Computed values

We ran r2SCAN+rVV10 on NiAsS₃ (C2/m) and found that its shear modulus is 24 GPa and its Young's modulus is 61 GPa.
When SrO2 (I4/mmm) is calculated with DD-r2SCANH with spin-orbit coupling, the excess of the least direct gap over the band gap by DD-r2SCANH is 0.00 eV.
We ran r2SCAN on La₂RhAl₄Ge₂ (I4/mmm) (spin polarisation off) and found that its shear modulus is 58.2 GPa and its Young's modulus is 143 GPa.
When Ca₂Ta₂O₇ (P2₁) is calculated with HSE06, the computed least direct gap is 4.94 eV and the computed band gap with spin-orbit coupling is 4.88 eV.